First-principles data

orthorhombic FePtK₃O₄ [Cmcm, orthorhombic] / PBE+U / atomic volume 18.6 A^3/atom
trigonal LiNaSO [P3m1, trigonal] / PBE / atomic volume 17.0 A^3/atom